Simulation summary

InGaZnO4 (amorphous), Zn atom (neighbours O at 1.88, 1.99 and 2.05 Å; H at 1.66 Å; nearest metal In at 3.01 Å; 1.66 Å from the defect) at an O vacancy holding one H (charge +1; as H on metal; the missing O was bonded to 3 In and 1 Zn; nearest metals Zn at 1.8 Å, In at 2.1 Å, In at 2.4 Å, In at 2.5 Å and Ga at 3.6 Å)
functional: LAK ΔSCF on r2SCAN geometries
remark: not checked against measurements; a learned potential made the glass; without the cell's charged background, about 0.2 eV higher per unit of positive charge
ΔBE(Zn 2p) relative to the Zn mean in the defect-free film: 0.33 eV

amorphous indium zinc oxide with an atomic In:Zn ratio of 1:3, Zn atom (neighbours O at 1.83, 1.84 and 2.00 Å; nearest metal Zn at 2.94 Å; 2.37 Å from the defect) at an O vacancy (charge +2; the missing O was bonded to 4 Zn; nearest metals Zn at 2.4 Å, Zn at 2.5 Å, Zn at 2.6 Å, Zn at 2.6 Å and Zn at 3.3 Å)
functional: r2SCAN ΔSCF
remark: not checked against measurements; a learned potential made the glass; includes a lasting rearrangement of the glass; without the cell's charged background, about 0.2 eV higher per unit of positive charge
ΔBE(Zn 2p) relative to the Zn mean in the defect-free film: 0.51 eV

Al2O3 on InGaZn4O7 (both amorphous), Zn atom (bonded to 3 O at 1.86 to 1.92 Å; 1.8 Å from the defect's centre; at the interface) at an O vacancy with added 2 H (charge +4; 0.3 Å into the amorphous InGaZn4O7 from the interface) in a stack
functional: r2SCAN ΔSCF on HSE06 geometries
remark: atoms' shifts narrowly missed their lab check; one small model of the interface; includes a wider rearrangement of the stack; atoms move off their sites; the passivant doesn't stay bonded at the defect
Zn 2p XPS peak shift toward higher binding energy from the average position inside the amorphous InGaZn4O7 before the defect is introduced: 1.82 eV

amorphous In-Ga-Zn oxide (In:Ga:Zn = 3:1:1), Zn atom (neighbours O at 1.89, 1.95 and 1.99 Å; H at 1.76 Å; nearest metal Zn at 2.77 Å; 1.76 Å from the defect) at an O vacancy holding one H (charge -1; as H on metal; the missing O was bonded to 2 In and 1 Zn; nearest metals In at 1.6 Å, In at 2.1 Å, In at 2.2 Å, Zn at 2.6 Å and Zn at 3.1 Å)
functional: r2SCAN ΔSCF
remark: not checked against measurements; a learned potential made the glass; it may ionize in a larger cell; metals trap two of the electrons, and in HSE06 such forms are almost never as stable as charge +1; without the cell's charged background, about 0.2 eV higher per unit of positive charge
ΔBE(Zn 2p) relative to the Zn mean in the defect-free film: 0.86 eV